Calculated properties

## GaO<sub>3</sub>Sc in R3c
mBJ results
m<sub>h</sub>* (harmonic average over directions): 2.371 m0

## HfO<sub>8</sub>SiTiZr in P2, +2% biaxial strain in the (100) plane
DFT-PBE results
remark: doubtful
m<sub>h</sub>* (harmonic average over directions): 3.290 m0

## Li2SO4 in Cmcm
revPBE results
m<sub>h</sub>* (harmonic average over directions): 2.319 m0

## AlB7N4P4 in Pmm2
GFN1-xTB (tight binding) results
m<sub>h</sub>* (harmonic average over directions): 2.042 m0

## hafnium germanate in Pmn2<sub>1</sub>, on the lattice of HfTiO4
vdW-DF2 results
m<sub>h</sub>* (harmonic average over directions): 3.323 m0

## NaBiZr2O6 in P4mm
DFT-PBEsol results
remark: doubtful
m<sub>h</sub>* (harmonic average over directions): 1.820 m0

## Ag<sub>2</sub>BaTe<sub>4</sub>Zr in Cmm2, +0.5% uniaxial strain along [010]
DFT-PBE results
m<sub>h</sub>* (harmonic average over directions): 0.576 m0
strain energy per atom: 0.118 meV atom⁻¹
uniaxial stress σ (positive in tension): 0.273 GPa

## CdGa<sub>4</sub>O<sub>8</sub>Zn in F-43m
DFT-PBEsol results
remark: doubtful
m<sub>h</sub>* (harmonic average over directions): 2.063 m0

## K2Sn2AsSb in P3m1, +2% uniaxial strain along [1-100], other dimensions held
DFT-PBE results
remark: doubtful: the gap is so narrow that the bands may be inverted
m<sub>h</sub>* (harmonic average over directions): 0.353 m0

## AlBN<sub>2</sub> in P3m1, +3% biaxial strain in the (0001) plane
DFT (r2SCAN) results
m<sub>h</sub>* (harmonic average over directions): 0.791 m0
strain energy per atom: 26.70 meV atom⁻¹
average in-plane stress (σ<sub>xx</sub> + σ<sub>yy</sub>)/2 (tensile > 0): 16.49 GPa

## ordered Cd<sub>0.5</sub>Zn<sub>0.5</sub>Se in P3m1, +1.5% uniaxial strain along [0001]
PBEsol+D3(BJ)+SOC results
m<sub>h</sub>* (harmonic average over directions): 0.148 m0

## Al<sub>3</sub>La<sub>2</sub>O<sub>9</sub>Y in P4/mmm, +1.5% biaxial strain in the (001) plane, other dimensions held
LAK results
remark: doubtful
m<sub>h</sub>* (harmonic average over directions): 0.962 m0

## AlLa<sub>2</sub>O<sub>7</sub>Ta in Cmmm
DFT-PBEsol results
remark: doubtful
m<sub>h</sub>* (harmonic average over directions): 1.371 m0

## Al<sub>2</sub>O<sub>6</sub>SrZr in P4/mmm
DFT-PBEsol results
m<sub>h</sub>* (harmonic average over directions): 0.776 m0

## Ag<sub>4</sub>Cl<sub>3</sub>F in P4/mmm
GFN1-xTB (tight binding) results
m<sub>h</sub>* (harmonic average over directions): 0.992 m0

## AlGa<sub>2</sub>In<sub>3</sub>N<sub>6</sub> in P3m1
DFT-PBEsol results
m<sub>h</sub>* (harmonic average over directions): 0.247 m0